First-principles data

CaPtF6(11-20) covered by SnO2(101); r2SCAN+rVV10 with HSE06 band edges; valence offset (film less substrate) 0.725 eV; conduction offset (film less substrate) -1.07 eV
AgAlTe2(110) covered by KF(100); r2SCAN+rVV10 with HSE06 band edges; valence offset (film less substrate) -3.60 eV; conduction offset (film less substrate) 2.84 eV
Bi12SiO20(110) covered by SiO2(100) (P41212); r2SCAN+rVV10 with HSE06 band edges; valence offset (film less substrate) -1.90 eV; conduction offset (film less substrate) 2.29 eV
InN(10-10) covered by AlN(10-10); r2SCAN+rVV10 with HSE06 band edges; valence offset (film less substrate) -1.31 eV; conduction offset (film less substrate) 3.65 eV; vs experiment: the interface of AlN with InN: valence band offset = 1.75 eV (in size, approximately corrected for piezoelectric fields; core-level strain shift neglected, large lattice mismatch, XPS), conduction band offset = 4 eV (AlN's edge is the higher, derived from XPS valence band offset, type-I)
I-42d MgSiAs2(101) on F-43m AlSb(100); r2SCAN+rVV10 with HSE06 band edges; valence offset (film less substrate) -0.615 eV; conduction offset (film less substrate) -0.412 eV
Rb2ZnCl4(010) covered by RbI(110); r2SCAN+rVV10 with HSE06 band edges; valence offset (film less substrate) 1.91 eV; conduction offset (film less substrate) 0.548 eV
MgTe2O5(010) covered by SrF2(111); r2SCAN+rVV10 with HSE06 band edges; valence offset (film less substrate) -3.46 eV; conduction offset (film less substrate) 2.34 eV
InGaO3(11-20) covered by SrHfO3(010); r2SCAN+rVV10 with HSE06 band edges; valence offset (film less substrate) -0.896 eV; conduction offset (film less substrate) 1.55 eV
CsHgF3(110) covered by BAsO4(100); r2SCAN+rVV10 with HSE06 band edges; valence offset (film less substrate) -1.75 eV; conduction offset (film less substrate) 2.66 eV
BiO2(001) covered by CdF2(111), lattice match 2; r2SCAN+rVV10 with HSE06 band edges; valence offset (film less substrate) -1.65 eV; conduction offset (film less substrate) 1.26 eV
Cs2O(10-14) covered by rhombohedral CuAlO2(01-12); r2SCAN+rVV10 with HSE06 band edges; valence offset (film less substrate) -0.507 eV; conduction offset (film less substrate) 0.723 eV
4H SiC(11-20) covered by triclinic HfZrO4(001) [baddeleyite (001)]; r2SCAN+rVV10 with HSE06 band edges; valence offset (film less substrate) -2.60 eV; conduction offset (film less substrate) -0.378 eV
CaCN2(01-12) covered by GaSb(110); r2SCAN+rVV10 with HSE06 band edges; valence offset (film less substrate) 1.50 eV; conduction offset (film less substrate) -2.74 eV
F-43m AlAs(100) on F-43m BeTe(100), fit 2; r2SCAN+rVV10 with HSE06 band edges; valence offset (film less substrate) -0.630 eV; conduction offset (film less substrate) -1.03 eV
Fm-3m CdO(100) on P3221 SiO2(01-11); r2SCAN+rVV10 with HSE06 band edges; valence offset (film less substrate) 1.92 eV; conduction offset (film less substrate) -5.07 eV
Ca2SnO4(010) covered by ZnF2(101), lattice match 2; r2SCAN+rVV10 with HSE06 band edges; valence offset (film less substrate) -1.58 eV; conduction offset (film less substrate) 0.103 eV
Mg2Ge(110) covered by KCl(100); r2SCAN+rVV10 with HSE06 band edges; valence offset (film less substrate) -5.34 eV; conduction offset (film less substrate) 0.834 eV
YTaO4(001) covered by trigonal SiO2(10-10); r2SCAN+rVV10 with HSE06 band edges; valence offset (film less substrate) -1.26 eV; conduction offset (film less substrate) 0.971 eV
Bi2O2Se(103) covered by NdOCl(001); r2SCAN+rVV10 with HSE06 band edges (remark: 4f levels left out); valence offset (film less substrate) -1.99 eV; conduction offset (film less substrate) 3.00 eV
F-43m InP(100) on P-3m1 CaMg2N2(0001); r2SCAN+rVV10 with HSE06 band edges; valence offset (film less substrate) 0.218 eV; conduction offset (film less substrate) -1.71 eV
KMnF3(100) covered by LaN(100); r2SCAN+rVV10 with HSE06 band edges; valence offset (film less substrate) 1.70 eV; conduction offset (film less substrate) -2.74 eV
MgSe2(100) covered by SnSe2(0001); r2SCAN+rVV10 with HSE06 band edges; valence offset (film less substrate) -0.361 eV; conduction offset (film less substrate) -1.76 eV
ZnV2O6(10-1) covered by BeF2(10-11); r2SCAN+rVV10 with HSE06 band edges; valence offset (film less substrate) -4.21 eV; conduction offset (film less substrate) 3.27 eV
Si(100) covered by cubic CuI(100); r2SCAN+rVV10 with HSE06 band edges; valence offset (film less substrate) -0.180 eV; conduction offset (film less substrate) 1.26 eV